Computed values

In2SeS [R3m], sheet, 4 layers; PBE+D3(BJ); cleavage energy 0.30 J/m²
Ga3SSe2 [Cm], 2D sheet, 2 layers; PBE+D3(BJ); cleavage energy 0.31 J/m²
Pd2TeSe3 [P21], sheet, 1 layer; optB88-vdW (remark: doubtful: it includes the strain energy of another functional's geometry); cleavage energy 0.47 J/m²
γ-InSe [R3m], sheet, 1 layer; PET-OMAD-S+D3(BJ) (machine-learned potential); cleavage energy 0.50 J/m²